DFT results

- zinc-blende GaAs in F-43m, N on As's site next to a vacancy of As, charge +3, atom: As with 4 Ga at 2.45 to 2.51 Å, 3.9 Å from the defect: PBEsol ΔSCF on r2SCAN geometries (remark: such values missed their lab check; one k-point can split like atoms by about 0.3 eV) As 3d BE shift vs. pristine crystal 0.73 eV
- Al2O3 on arsenic-terminated (001) In0.5Ga0.5As, As atom (bonded to 1 Al at 2.42 Å, 1 Ga at 2.45 Å and 1 In at 2.62 Å; 4.9 Å from the defect's centre; 0.7 Å into the In0.5Ga0.5As from the interface) at an O vacancy (charge 0; 1.0 Å into the amorphous Al2O3 from the interface) in a stack: PBEsol ΔSCF on HSE06 geometries (remark: atoms' shifts narrowly missed their lab check; one small model of the interface; the alloy is an ordered stand-in; includes a wider rearrangement of the stack) As 3d BE shift vs. the same atom without the defect -0.62 eV, initial-state part of the defect-induced As 3d BE shift (same atom, with vs. without the defect) -0.71 eV, screening part of the defect-induced As 3d core-level shift (same atom, with vs. without the defect) 0.09 eV